formula  space group  case  theory  remark  electronic density of states near the Fermi level (within about 0.4 eV) [states/eV per atom]
MgInAl  P4/nmm  Al_In^×, calculated in a cell of 54 atoms  HSE  doubtful  0.409
La3Ir7Cu2  C2/m  Cu_La^× (20-fold site), calculated in a cell of 36 atoms  r²SCAN  -  0.731